We ran HSE06 (relaxed in HSE06) on H interstitial in low-density amorphous InGaZnO4 (4.75 g/cm³) (sample #5, 168 atoms) (remark: a learned potential made the glass; not checked against measurements; the RPA puts such levels lower in energy) and found that its transition level below conduction band (+1/-1, between each charge's most stable site, counting only the hydride at -1) is -0.40 eV and its transition level below conduction band (+1/-1, between each charge's most stable site) is -0.27 eV.